Calculated properties

compound & symmetry & system & method & result \\
\hline
tetragonal InFe2Hf3 & P4/mmm, No. 123 & neutral antisite Hf on the Fe sublattice, 24-site supercell & DFT (r2SCAN) & electronic DOS in a window of about ±0.4 eV centered on the Fermi energy 0.645 states/eV per atom \\
hexagonal SnPdGd & P-62m, No. 189 & - & DFT (r2SCAN) & electronic DOS in a window of about ±0.4 eV centered on the Fermi energy 0.337 states/eV per atom; near-EF spin polarization 2.48 %; largest on-site spin moment 6.842 μB \\
HfTe4 & P4/mcc & - & r2SCAN-L & electronic DOS in a window of about ±0.4 eV centered on the Fermi energy 0.216 states/eV per atom \\
monoclinic V3WTa2C6 & C2/m, No. 12 & neutral vanadium-site vacancy (site 1 of 2), 24-site supercell & rev-vdW-DF2 & electronic DOS in a window of about ±0.4 eV centered on the Fermi energy 0.449 states/eV per atom \\